DFT results

## BaMg6AgAu3 (space group Amm2)
LDA results
remark: doubtful: it includes the strain energy of another functional's geometry
ΔE_mix vs. P-6m2 BaMg6Ag4 and P-6m2 BaMg6Au4: -4.989 meV/atom

## BaMg6Ag3Au (space group P-6m2)
LDA results
remark: doubtful: it includes the strain energy of another functional's geometry
ΔE_mix vs. P-6m2 BaMg6Ag4 and P-6m2 BaMg6Au4: -11.39 meV/atom